Computed values

According to rev-vdW-DF2, Ir(111) with adsorbed NO and no other surface species or termination layer (coverage 0.98 per nm², intact) has a shortest bond from adsorbate N to surface Ir of 2.07 Å.